Compound	Space group	Case	Method	Remark	Result	experimental value
ScSbSe3	P21/m	-	DFT (PBEsol)	-	bulk modulus B_0 28 GPa	-
CdNiC2O6	R-3	+1% (0001) biaxial strain	DFT (LDA)	-	net spin moment 0.2 Bohr magnetons per atom	-
NaSrP	P4/nmm	-	DFT (PBEsol)	-	volume 32 Å3/atom	-
ordered In0.2Sc0.2Ga0.2Al0.4N	Cm	-	hybrid DFT (HSE06)	-	theoretical minimum vertical band gap 3.171 eV	-
PbSi7C2Ge6	Imm2	uniaxial [001] strain of +0.8%	hybrid DFT (HSE06)	-	N(E) within ~0.4 eV of E_F 0.151 states/eV per atom	-
ordered In0.5Al1.5NAs	Cm	-	DFT (r2SCAN)	-	average distance from the In site to its first coordination shell 2.193 Å	-
LaTaN2S	P4mm	-	PET-OMat-S (machine-learned potential)	-	E_form -1.5 eV/atom	-
BaAu2Cu3	P6/mmm	-	DFT (PBEsol)	-	volume 18 Å3/atom	-
SrP4	P21/c	-	SCAN0	-	theoretical bandgap 1.7 eV	-
ramsdellite-type TiO2	-	ε_biax = +2.4% in the (100) plane, all other strains zero	DFT (r2SCAN)	-	low-frequency dielectric constant 118	unstrained TiO2 (phase not stated): static permittivity 90 (ceramic, typical value, at 60 Hz)
Ru3Ni3Ge2Si	P-62m	-	DFT (r2SCAN)	doubtful	ρ(300 K) 87 μΩ·cm	-
KMnF2Cl2	P4/mmm	-	DFT (r2SCAN)	-	N(E) within ~0.2 eV of E_F 0.135 states/eV per atom; spin polarization near the Fermi level 100 %; maximum site-projected spin moment 3.614 μ_B	-
Ru7Pt	P-6m2	-	vdW-DF2	-	N(E) within ~0.2 eV of E_F 1.038 states/eV per atom	-
CuGa3As2Se2	P-4m2	-	PET-MAD-S 1.6 (machine-learned potential)	-	wavenumber of the lowest-lying optical phonon at the Brillouin zone centre (negative if imaginary) 58.25 1/cm	-
Rh2ZnAl	Fm-3m	uniaxial [001] strain of +1%	DFT (LDA)	-	N(E) within ~0.2 eV of E_F 0.273 states/eV per atom; Fermi velocity averaged over the Fermi surface 7.829 10⁵ m/s; E(ε) − E(0) 0.872 meV atom⁻¹; tension-positive uniaxial stress 2.209 GPa	-
o-HfO2	Pca21	-	DFT (r2SCAN)	-	wavenumber of the lowest-lying optical phonon at the Brillouin zone centre (negative if imaginary) 122.0 1/cm; κ_l,avg (300 K) 11.41 W/mK; orientation-averaged phonon thermal conductivity at 300 K for isotopically pure material 11.45 W/mK	HfO2 (phase not stated): thermal conductivity 1.14 W/(m K) (298 to 698 K)
BaMgSb	I4/mmm	-	DFT (PBEsol)	-	theoretical bandgap 0.0 eV	-
Cu2MnGeSe3Te	Cm	-	vdW-DF	-	N(E) within ~0.2 eV of E_F 0.107 states/eV per atom; spin polarization near the Fermi level -4.57 %; maximum site-projected spin moment 4.309 μ_B	-
VMnIrNi	Pmmm	-	optB88-vdW	doubtful	net spin moment 0.4 Bohr magnetons per atom	-
Ta2WSiC4	P3m1	-1.6% (0001) biaxial strain	hybrid DFT (HSE06)	-	N(E) within ~0.2 eV of E_F 0.346 states/eV per atom; E(ε) − E(0) 7.360 meV atom⁻¹; average of the two in-plane principal stresses (tension taken as positive) -6.086 GPa	-
LaScCu2Ga2	P-3m1	at a pressure of 3 GPa	DFT (r2SCAN)	-	lattice parameter a 4.268 Å; cell length c 7.094 Å; volumetric mass density 6.682 g/cc; average distance from each atom to its closest neighbor 2.652 Å; average nearest-neighbor distance at the 14-coordinate La site 3.320 Å	-
Pd2Cu3In3	P-62m	-	AM05	doubtful: it includes the strain energy of another functional's geometry	E_form -0.2 eV/atom	-
Ga3Al2N3P2	R3m	-	DFT (PBEsol)	-	volume 14 Å3/atom	-
NbRu2	Immm	-	DFT (PBEsol)	-	bulk modulus B_0 266 GPa	-
CdY4Se7	Cm	-	DFT (PBEsol)	-	reciprocal of the direction-averaged inverse hole effective mass 0.520 m_e; G_VRH 29.80 GPa; Young's modulus (Voigt–Reuss–Hill average) 77.96 GPa; ν_VRH 0.308; polycrystalline longitudinal elastic wave velocity v_l 4.338 km/s	-
Sc2PbTiO6	R3	-	DFT (PBEsol)	-	volume 12 Å3/atom	-
LiRuBi2O6	R3	-	rVV10	not the ground state	maximum site-projected spin moment 1.887 μ_B	-
ZrTaP	P-62m	-	rMS-RPBEl	-	theoretical bandgap 0.0 eV	-
K3TaS2Se2	Fmm2	-	r²SCAN+D3(BJ)	-	electron effective mass m* 1.15 m_e	-
TiIrGe	P-6m2	-	DFT (PBEsol)	-	N(E) within ~0.2 eV of E_F 0.651 states/eV per atom; Fermi velocity averaged over the Fermi surface 4.318 10⁵ m/s	-
SrGa2	I41/amd	-	DFT (r2SCAN)	-	N(E) within ~0.2 eV of E_F 0.545 states/eV per atom; unscreened plasma energy averaged over polarisation directions 3.834 eV; intraband plasma frequency ω_p (E ∥ ab) 4.214 eV; ħω_p,c 2.932 eV; orientation-averaged ρλ product 17.74 10⁻¹⁶ Ω m²; ρ_0λ within the basal plane 14.48 10⁻¹⁶ Ω m²	-
ordered Ga1.5Al1.5P2Bi	Pmm2	same cell size and shape as Ga3Al3P4Sb2	DD-RSH-CAM	-	theoretical bandgap 0.8 eV	-